Computed values

monoclinic HfO₂ in P2₁/c, point defect Moᵢ, charge +3, spin 1/2, about C1 symmetry, nucleus: Mo with 7 O at 2.03 to 2.29 Å and 1 Hf at 2.50 Å, part of the defect and with the most spin; DD-PBE0 on HSE06 geometries (remark: not checked against measurements; the sign means little, as η is near 1); quadrupole coupling constant e²qQ/h of ⁹⁵Mo -9.00 MHz